formula; space group; system; theory; remark; result; measured
ordered Cd0.5Zn0.5S; P-4m2, No. 115; -; r²SCAN; -; calculated band gap Eg 1.9 eV; -
ordered Ga0.5Al0.5N; P3m1, No. 156; +1% biaxial strain parallel to (11-20); GGA-PBEsol; -; B0 185 GPa; -
KNa2CuO2; I4mm; at 4 GPa; GGA-PBEsol; -; "lowest Γ-point phonon frequency excluding acoustic modes (imaginary reported as negative) 122.7 cm⁻¹; lattice thermal conductivity (κxx + κyy + κzz)/3 at 300 K 3.509 W/mK; lattice thermal conductivity perpendicular to the c axis at 300 K 3.990 W/mK; lattice thermal conductivity κL along c at 300 K 2.547 W/mK; isotropic average of the lattice thermal conductivity tensor at 300 K in the absence of isotopic disorder 3.522 W/mK"; -
BeMoO4; I-4; -; GGA-PBEsol; -; "isotropic shear modulus μ (Hill approximation) 27.16 GPa; VRH Young's modulus 73.35 GPa; C11 123.5 GPa; C12 50.49 GPa; C13 70.17 GPa"; -
ZrTaAl2; P4/mmm, No. 123; -; GGA-PBEsol; -; ΔEf -0.3 eV/atom; -
MgGeN2 (magnesium germanium nitride); P3m1, No. 156; -3% biaxial strain parallel to (0001); GGA-PBEsol; doubtful; directional harmonic mean hole mass ⟨1/mh*⟩⁻¹ 0.570 m_0; -
LaRu2Si2; Fmmm; -; GGA-PBEsol; -; volume per atom 17 Å³ per atom; -
w-boron nitride; P6_3mc, No. 186; -; GGA-PBEsol; -; "C33 1048 GPa; C44 333.1 GPa; Hill-averaged Poisson ratio 0.122; Vickers hardness (empirical model) 58.77 GPa; polycrystalline longitudinal sound velocity 16.07 km s⁻¹; shear sound speed (polycrystalline) 10.54 km s⁻¹"; "Knoop hardness = 3400 kgf/mm² (wurtzite), longitudinal speed of sound = 16000 m/s (wurtzite, orientational average, inelastic X-ray scattering), transverse speed of sound = 11450 m/s (wurtzite, orientational average, inelastic X-ray scattering); BN (cubic, F-43m): Poisson's ratio = 0.15"